Simulation summary

crystal; space group; system; theory; remark; result
La5AuSn2; Pbam; Ge-for-Sn substitution, 1 of 8 replaced; PET-OMat-S (machine-learned potential); -; substitutional energy 0.12 eV
Y3WO7; C222_1; S-for-O substitution (site 2 of 5), 1 of 28 replaced; HSE06; doubtful: it includes the strain energy of another functional's geometry; substitutional energy 3.50 eV
CaScAu4; -; (110)-cut slab, around 10 angstroms thick, outermost gold swapped out for palladium; vdW-DF; doubtful; density of states within about 0.2 eV of the Fermi energy 0.424 states/eV per atom
AgAu3Cd2O8; P-1; -; PBEsol; -; atomic volume 12.5 Å^3/atom
FeSi2; P4/mmm; Na substituting for Fe, 25% Na; MS-B86bl; -; "density of states within about 0.4 eV of the Fermi energy 0.255 states/eV per atom; spin polarization ratio near the Fermi energy 37.86 %; net spin magnetization integrated over the cell 2.986 μB; largest local spin magnetic moment μ_spin 1.193 μB"
Ag2Cu3In; Cm; (010) surface, 6.1 Å film; LDA; -; E_vac − EF 4.55 eV
Nb11W5; Pm-3m; neutral C at an interstitial site, 32-atom supercell, W-rich conditions; r2SCAN; -; formation enthalpy -0.58 eV
Zr3InN2; P6_3/mmc; neutral Zr antisite on the In site, pure-element reservoirs, 36-atom supercell; PBEsol; -; formation enthalpy 0.81 eV